| crystal | case | method | remark | quadrupole coupling C_Q of ¹¹⁵In [MHz] |
|---|---|---|---|---|
| reduced-density amorphous InGaZnO4 (ρ = 4.75 g cm⁻³) | In atom (bonded to 5 O; 3.04 Å from the defect) at an O vacancy (charge 0; the missing O was bonded to 3 In; nearest metals In at 1.9 Å, In at 2.0 Å, In at 3.0 Å, Zn at 3.3 Å and In at 3.6 Å) | LAK on r²SCAN geometries | such values missed their lab check, which had only other elements; a learned potential made the glass | 401 |